evGW0@r2SCAN run on hexagonal yttrium(III) oxide (P3̄m1), phosphorus-for-oxygen substitution (P(O)) (6-fold site), 1 of 18 replaced finished: theoretical max. energy gap near EF = 2.668 eV, theoretical gap between the highest occupied and lowest unoccupied levels = 1.493 eV [observed: undoped Y2O3 (Ia-3): band gap 5.6 eV (approximate value)]
MACE-MPA-0 (machine-learned potential) run on lanthanum(III) oxide (0001) surface (R3̄c), film thickness 10.3 Å finished: γ_surf = 0.98 J m-2